Q: What does ωB97X-D3(BJ) give for the HfI$_{4}$ + SiHCl$_{3}$ → Hf(SiCl$_{3}$)I$_{3}$ + HI silylation transition state in the gas phase (on the S = 0 spin surface)?
A: The length of the Hf-I bond being cleaved is 2.98 Å, the Hf-I Mayer bond order (breaking bond) is 0.49, the length of the H-Si bond being cleaved is 2.14 Å, the H-Si Mayer bond order (breaking bond) is 0.12, the forming Hf–Si bond length is 2.74 Å and the Mayer bond order (MBO) of the Hf–Si bond being formed is 0.61.

Task: estimate the ωB97X-D3(BJ) result for the vapor-phase ligand metathesis of HfI$_{4}$ with SiH$_{2}$Cl$_{2}$ giving HfHI$_{3}$ and SiHCl$_{2}$I.
Answer: d(Hf-I) for the reacting bond of reactant 1 2.64 Å, MBO of the reacting Hf–I bond in reactant 1 1.26, Hirshfeld charge of Hf in the first reactant 0.39 e, bond distance d(Si–H) (reactant 2, reacting bond) 1.47 Å, Mayer bond order (MBO) of the reactive Si–H bond in the second reactant 0.94 and Si Hirshfeld charge (reactant 2) 0.35 e